Calculated properties

Formula & Space group & Functional & Remark & Bulk modulus [GPa] \\
\hline
YRh$_2$Sn & I4/mmm, No. 139 & HSE06 & - & 151 \\
ordered Sn$_{0.5}$Ge$_{0.5}$Te$_2$ & P$\bar{4}$2c, No. 112 & PET-MAD-S 1.6 (machine-learned potential) & - & 19 \\
Ba$_2$CaPb$_3$S$_6$ & C2/m, No. 12 & PBEsol & - & 53 \\
CuPtSb & F-43m & PET-MAD-S 1.6 (machine-learned potential) & - & 119 \\
La3YCo4 & Imm2 & MACE-MPA-0 (machine-learned potential) & - & 70 \\
TiV & Pm$\bar{3}$m, No. 221 & MACE-MPA-0 (machine-learned potential) & not the ground state & 93 \\
Cu$_2$HgCl$_3$I & P1, No. 1 & PBEsol & - & 22 \\
LaNi$_2$Sn & R$\bar{3}$m, No. 166 & PBEsol & - & 87 \\
BaCuP & P$\bar{6}$m2, No. 187 & PET-OMAD-S (machine-learned potential) & - & 59 \\
Sc$_2$MoAlGa$_2$ & C2/m, No. 12 & PBEsol & - & 115 \\
NaAl2BiO6 & R3 & PBEsol & - & 147 \\
BaScB$_2$O$_6$ & R$\bar{3}$, No. 148 & PBEsol & - & 82 \\